First-principles data

Formula & Symmetry & Functional & Result \\
\hline
CdRb2Cl2F2 & I4/mmm & r2SCAN+rVV10 & average electron effective mass 0.49 m_0 \\
Ga3Ir4Zr & P4/mmm & r2SCAN & 4d-projected local density of states at the Fermi level per eV per zirconium atom 0.31; 5d-projected local density of states at the Fermi level per eV per iridium atom 0.30; 4s-projected local density of states at the Fermi level per eV per gallium atom 0.046; 4p-projected local density of states at the Fermi level per eV per gallium atom 0.14 \\
Pt4CaP2 & P4_2/mnm & r2SCAN & real part of the dielectric function at 633 nm -3.7; ε2 at 633 nm 19 \\
Np3AgNa3S8 & R-3m & r2SCAN & formation energy from the elements -1.56 eV per atom \\
RhPt2Ga8 & C2/m & r2SCAN & mean Bader basin volume V_Bader of Rh 18.8 Å^3; mean Bader basin volume V_Bader of Pt 21.4 Å^3; mean Bader basin volume V_Bader of Ga 14.8 Å^3 \\
Mn3Ti & C2/m & r2SCAN & ħω_p 1.21 eV; RMS Fermi velocity 1.18 ×10⁵ m/s; ρ0λ product 43.2 ×10⁻¹⁶ Ω m²; ωp,min 1.00 eV; max. plasma freq. 1.33 eV; best-axis ρλ 33.9 ×10⁻¹⁶ Ω m² \\
In3Ir2Y3 & P-62m & r2SCAN & density of states at the Fermi level 0.54 per eV per atom \\
SrLaNi4Si2 & P-6m2 & r2SCAN & formation energy from the elements -0.57 eV per atom \\
TiURa2O6 & I4/mmm & r2SCAN+U & net magnetic moment μ 0.00 Bohr magnetons per atom \\
Mo5V4Hf & P4/mmm & r2SCAN & product of resistivity and electron mean free path along the least favourable axis 12.6 ×10⁻¹⁶ Ω m² \\
Mo2Ta5Ti5 & C2/m & r2SCAN & wavelength of the reflectance dip 500 nm; reflectance at the dip 47 % \\
Ru4PrB4 & I4_1/acd & r2SCAN & number of 5d electrons per praseodymium atom in filled states 2.1; EF-referenced center of mass of the occupied Pr 5d partial DOS -2.96 eV; number of 4d electrons per ruthenium atom in filled states 7.2; EF-referenced center of mass of the occupied Ru 4d partial DOS -2.71 eV; number of 2p electrons per boron atom in filled states 2.4; EF-referenced center of mass of the occupied B 2p partial DOS -4.03 eV \\
LiRbTeI6 & P312 & r2SCAN+rVV10 & calculated bandgap energy 2.11 eV \\
WCaLiF8 & I-4 & r2SCAN+U & effective valence band density of states (300 K) 1.4e+21 cm⁻³; ΔE to next VB (same spin) 2.33 eV; separation of the valence-band edges of the two spin channels 2.42 eV \\
PtRuAs6 & C2/m & HSE06 & calculated Eg (with SOC) 0.00 eV \\
USe2Cl2 & C2/m & r2SCAN+rVV10 shifted to the HSE06 gap & calculated absorption onset relative to the band gap 0.07 eV; direct optical absorption onset E_onset at 10 μm⁻¹ 2.46 eV; α_direct at λ = 589 nm 1.9 per μm; ideal solar cell efficiency η (thickness L = 0.5 μm, direct absorption) 19.5 % \\